DFT results

OFR2 run on Hf-Ta-Fe compound Hf3TaFe4 (P4/mmm) finished: crystallographic density Dx = 13.21 g/cm^3, total DOS at the Fermi energy = 0.59 per eV per atom
a photodiode's simulation (drift-diffusion, with HSE06's gap and carriers and r²SCAN+rVV10's spectrum) run on GaSb3Se6 (P2_1/m) finished: PD bandwidth = 2.48 GHz, bandwidth-efficiency product (BEP) = 1.63 GHz, photodiode saturation current density = 813.8 A/cm², QE at 980 nm = 66 %